Calculations on the boron-carbon pair (B_Al–C_N) in w-AlN (charge 0, spin 1/2, about C1 symmetry, nucleus: C with 1 B at 1.65 Å and 3 Al at 2.00 to 2.10 Å, part of the defect and with the most spin) with r²SCAN on HSE06 geometries yield a site spin magnetisation (Voronoi-cell integration) of 0.612 electrons.